Simulation summary

| compound | case | theory | remark | result |
|---|---|---|---|---|
| α-cristobalite SiO₂(101) slab with single (Q3) silanols at a coverage of 4.9 nm⁻² | C atom (in C2H6GaO; bonded to 2 H, C and Ga) of the adsorbed product of the step O-GaEt2* + H2O → O-GaEt(OH)* + C2H6 (earlier: GaEt3 binds at O-H and loses Et as C2H6), areal coverage of 0.61 per square nanometer | HSE06 ΔSCF on r²SCAN+rVV10 geometries | not checked against measurements; the product may have lower forms | core-level C 1s binding-energy shift (relative to C bonded to 2 H, C and Ga in gaseous GaEt3) 0.51 eV |
| clean (001) face of HfO₂ in the monoclinic phase | C atom (in C5H7O2; bonded to H and 2 C) of reacted acetylacetone (enol) (split into C5H7O2 (on Hf) and H (on O)), areal coverage of 0.95 per square nanometer | r²SCAN ΔSCF on r²SCAN+rVV10 geometries | not checked against measurements; the surface is metastable, as it has a lower form; other products may be lower | C 1s binding energy shift relative to C bonded to H and 2 C in gas-phase acetylacetone 0.39 eV; initial-state part of the C 1s shift (relative to C bonded to H and 2 C in gaseous Hacac) 1.59 eV; final-state (screening) part of the C 1s shift (relative to C bonded to H and 2 C in gaseous Hacac) -1.20 eV |
| bare Mo(110) slab | C atom (bonded to 2 H, C and Al, and to Mo of the surface; one of 3 alike) of intact adsorbed AlEt3, areal coverage of 0.89 per square nanometer | PBEsol ΔSCF on r²SCAN+rVV10 geometries | not checked against measurements; at best metastable, as a reacted form is lower | core-level C 1s binding-energy shift (relative to C bonded to 2 H, C and Al in gaseous AlEt3, after adding the adsorbate-free surface's work function) -1.06 eV |
| clean (110) surface of RuAl | C atom (bonded to 3 H and C; one of 2 alike) of intact adsorbed SiH3(NEt2), areal coverage of 1.00 per square nanometer | r²SCAN ΔSCF on r²SCAN+rVV10 geometries | not checked against measurements; at best metastable, as a reacted form is lower | core-level C 1s binding-energy shift (relative to C bonded to 3 H and C in gaseous SiH3(NEt2), after adding the adsorbate-free surface's work function) -0.86 eV; initial-state part of the C 1s shift (relative to C bonded to 3 H and C in gaseous SiH3(NEt2), after adding the adsorbate-free surface's work function) 0.98 eV; final-state (screening) part of the C 1s shift (relative to C bonded to 3 H and C in gaseous SiH3(NEt2), after adding the adsorbate-free surface's work function) -1.84 eV |
| SiO2 on the polar faces of 4H-SiC (model 2) | C atom (bonded to 3 Si at 1.78 to 1.79 Å; 0.0 Å from the defect's centre; 0.8 Å into the 4H-SiC from the interface at the C face (000-1) of 4H-SiC) at a C dangling bond (backed by three Si) (charge -1; 0.8 Å into the 4H-SiC from the interface at the C face (000-1) of 4H-SiC) in a stack | PBEsol ΔSCF on HSE06 geometries | atoms' shifts narrowly missed their lab check; one small model of the interface | C 1s XPS chemical shift from the mean binding energy in the defect-free 4H-SiC interior -2.03 eV; initial-state C 1s CLS vs. the mean line of the defect-free 4H-SiC interior -1.98 eV; final-state shift ΔE_final(C 1s) vs. the mean line inside defect-free 4H-SiC -0.05 eV |
| Si(100)-(2×1), with one H on each dimer atom | C atom (in C4H10AlO; bonded to 3 H and Al) of the adsorbed product of the step Si-H* + AlMe2(OiPr) → Si-AlMe(OiPr)* + CH4, coverage 0.85 per nm² | r²SCAN ΔSCF on r²SCAN+rVV10 geometries | not checked against measurements; the product may have lower forms | shift in C 1s binding energy from that of C bonded to 3 H and Al in dimethylaluminum isopropoxide (DMAI) vapor -1.17 eV; initial-state part of the C 1s shift (relative to C bonded to 3 H and Al in gaseous AlMe2(OiPr)) 0.43 eV; final-state (screening) part of the C 1s shift (relative to C bonded to 3 H and Al in gaseous AlMe2(OiPr)) -1.60 eV |
| clean α-Al₂O₃(0001) | C atom (in C2H5Al; bonded to 3 H and C) of reacted AlEt3 (split into C2H5Al (on O) and 2 × C2H5 (on Al)), areal coverage of 0.73 per square nanometer | r²SCAN ΔSCF on r²SCAN+rVV10 geometries | not checked against measurements; other products may be lower | EB(C 1s) − EB(C 1s of C bonded to 3 H and C in gaseous AlEt3) -1.47 eV; initial-state part of the C 1s shift (relative to C bonded to 3 H and C in gaseous AlEt3) -0.58 eV; final-state (screening) part of the C 1s shift (relative to C bonded to 3 H and C in gaseous AlEt3) -0.89 eV |
| bare Ru(0001) slab | C atom (bonded to O and Co, and to 3 Ru of the surface; one of 2 alike) of intact adsorbed CoCp(CO)2, areal coverage of 0.99 per square nanometer | PBEsol ΔSCF on r²SCAN+rVV10 geometries | not checked against measurements; at best metastable, as a reacted form is lower | C 1s core-level shift relative to C bonded to O and Co in gas-phase CoCp(CO)2, after adding the work function of the adsorbate-free surface -2.21 eV |
| β-Si₃N₄(0001) surface with 6.0 NH₂ and 6.0 NH groups per nm² | C atom (in C3H9HfO3; bonded to 3 H and O; one of 3 alike) of the adsorbed product of the step N-H* + Hf(OMe)4 → N-Hf(OMe)3* + MeOH, areal coverage of 0.67 per square nanometer | PBEsol ΔSCF on r²SCAN+rVV10 geometries | not checked against measurements; the product may have lower forms | C 1s XPS chemical shift from C bound to 3 H and one O in gas-phase hafnium(IV) methoxide -1.98 eV |
| bare amorphous InGaZnO4 | C atom (in CH3Zn; bonded to 3 H and Zn) of reacted ZnMe2 (split into CH3Zn (on O) and CH3 (on In)), coverage 0.86 per nm² | r²SCAN ΔSCF on r²SCAN+rVV10 geometries | not checked against measurements; one small patch, and a learned potential made the glass; other products may be lower | core-level C 1s binding-energy shift (relative to C bonded to 3 H and Zn in gaseous ZnMe2) -0.75 eV; initial-state part of the C 1s shift (relative to C bonded to 3 H and Zn in gaseous ZnMe2) 0.59 eV; final-state (screening) part of the C 1s shift (relative to C bonded to 3 H and Zn in gaseous ZnMe2) -1.34 eV |